crystal & symmetry & system & theory & remark & result \\
\hline
tetragonal Al2 Mg1 Sn1 Zn1 & I4mm & - & HSE06 hybrid DFT & - & average DOS within approximately ±0.2 eV of the Fermi level 0.313 states/eV per atom \\
rhombohedral Hf5 S3 Zr1 & R3 & - & MS-B86bl & - & average DOS within approximately ±0.2 eV of the Fermi level 0.278 states/eV per atom \\
tetragonal Al2 Ta1 Zn1 & P4/mmm & - & BLYP & - & average DOS within approximately ±0.2 eV of the Fermi level 0.485 states/eV per atom; average vF 5.740 10⁵ m/s; Voigt–Reuss–Hill shear modulus 56.77 GPa; E_Hill 145.6 GPa; total-energy difference E − E_I4/mmm 39.22 meV per atom; polycrystalline Poisson's ratio ν (Hill average) 0.282 \\
orthorhombic C5 Si3 W2 & Imm2 & +3% [010] uniaxial strain & mBEEF & doubtful: the cells may differ in a second way, such as a distortion that only some of them made, so their differences needn't come from the stated change & average DOS within approximately ±0.2 eV of the Fermi level 0.409 states/eV per atom \\
trigonal Nb2 S2 Se4 V1 & P3m1 & - & rev-vdW-DF2 & - & average DOS within approximately ±0.2 eV of the Fermi level 0.830 states/eV per atom; spin polarization near the Fermi level -16.84 %; maximum local spin moment 0.708 μ_B \\
orthorhombic C1 Sr3 & Cmme & external pressure of 1 GPa & r2SCAN+D3(BJ)+SOC & - & average DOS within approximately ±0.2 eV of the Fermi level 0.984 states/eV per atom \\
half-Heusler TbPtSb & - & - & DFT (PBEsol) & - & average DOS within approximately ±0.2 eV of the Fermi level 2.678 states/eV per atom; average vF 0.346 10⁵ m/s; spin polarization near the Fermi level -97.93 %; maximum local spin moment 5.808 μ_B \\
tetragonal Co1 Ni2 Pt1 Si4 & I4mm & under biaxial strain of -2.4% in the (001) plane & optB88-vdW & - & average DOS within approximately ±0.2 eV of the Fermi level 0.361 states/eV per atom \\
trigonal Ag5 Ni1 Rh4 & P3m1 & - & r2SCAN meta-GGA & - & average DOS within approximately ±0.2 eV of the Fermi level 0.811 states/eV per atom; spin polarization near the Fermi level -17.42 %; maximum local spin moment 0.906 μ_B \\
Zr2InN MAX phase & - & -1% [0001] uniaxial strain & HSE06 hybrid DFT & - & average DOS within approximately ±0.2 eV of the Fermi level 0.341 states/eV per atom; strain energy per atom 0.766 meV per atom; uniaxial stress (tension positive) -1.752 GPa \\
trigonal Au2 In2 Sb1 & P-3m1 & under biaxial strain of +2% in the (0001) plane & r2SCAN+D3(BJ) & - & average DOS within approximately ±0.2 eV of the Fermi level 0.394 states/eV per atom \\
cubic Ba1 Ca1 Nb1 O6 Ta1 & F-43m & +3% [001] uniaxial strain & r2SCAN+SOC & - & average DOS within approximately ±0.2 eV of the Fermi level 0.270 states/eV per atom; strain energy per atom 10.63 meV per atom; uniaxial stress (tension positive) 8.306 GPa \\
La3Li2Sn2 & Immm & +2.4% biaxial strain in the (001) plane & AM05 & - & average DOS within approximately ±0.2 eV of the Fermi level 0.980 states/eV per atom \\
A15 V3Pd & Pm-3n & shear strain of +1.12% between the [001] and [110] directions & BEEF-vdW & - & average DOS within approximately ±0.2 eV of the Fermi level 1.646 states/eV per atom \\
tetragonal Ge2 La1 Os2 & I4/mmm & - & r2SCAN meta-GGA & - & average DOS within approximately ±0.2 eV of the Fermi level 0.496 states/eV per atom; Voigt–Reuss–Hill shear modulus 68.30 GPa; E_Hill 175.3 GPa; C11 227.5 GPa; C12 87.13 GPa; C13 99.05 GPa \\
Sr3PtIn3Sn2 & P-62m & - & HSE06 hybrid DFT & - & average DOS within approximately ±0.2 eV of the Fermi level 0.317 states/eV per atom \\
Nb5Mo & P4/mmm & +3.6% shear strain between [001] and [110] & DFT (PBEsol) & - & average DOS within approximately ±0.2 eV of the Fermi level 1.151 states/eV per atom; strain energy per atom 2.607 meV per atom; shear stress σs 1.289 GPa \\
Hf2SnS5Te & P3m1 & +1.5% biaxial strain in the (0001) plane & DFT-LDA & - & average DOS within approximately ±0.2 eV of the Fermi level 0.129 states/eV per atom \\
hexagonal WC & P-6m2 & - & SOGGA & - & average DOS within approximately ±0.2 eV of the Fermi level 0.144 states/eV per atom \\
tetragonal S4 Sc1 & P4/mcc & - & OFR2 & doubtful & average DOS within approximately ±0.2 eV of the Fermi level 0.287 states/eV per atom \\
orthorhombic Ni2 Pd2 Sn3 & Amm2 & at the lattice parameters of Ni2Cu2Sn3 & r2SCAN meta-GGA & - & average DOS within approximately ±0.2 eV of the Fermi level 0.515 states/eV per atom; Voigt–Reuss–Hill shear modulus 27.32 GPa; E_Hill 76.95 GPa; polycrystalline Poisson's ratio ν (Hill average) 0.408; vL (polycrystal) 4.272 km s⁻¹; polycrystalline shear wave velocity 1.683 km s⁻¹ \\
InBiS2 & R-3m & +1.6% biaxial strain in the (0001) plane & r2SCAN meta-GGA & - & average DOS within approximately ±0.2 eV of the Fermi level 0.140 states/eV per atom; strain energy per atom 4.664 meV per atom; average in-plane stress (tensile positive) 1.811 GPa \\
tetragonal Fe6 Ga2 N1 & P4/mmm & under biaxial strain of +2.4% in the (001) plane & r2SCAN meta-GGA & - & average DOS within approximately ±0.2 eV of the Fermi level 0.661 states/eV per atom; spin polarization near the Fermi level -53.53 %; maximum local spin moment 2.718 μ_B \\
Ge2SnSe2Te2 & C2/m & on the lattice of Ge2PtSe2Te2 & DFT-LDA & - & average DOS within approximately ±0.2 eV of the Fermi level 0.364 states/eV per atom \\